Calculations on tetragonal Fe₄Mn₂CoPt (space group P4/mmm, no. 123) with PET-OMat-S (machine-learned potential) yield an elastic constant C44 of 104.4 GPa, a highest zone-centre vibration of the computed cell of 295.9 cm⁻¹ and an energy of mixing from Fe4Co3Pt and Fe4Mn3Pt in the P4/mmm structure of 9.634 meV/atom.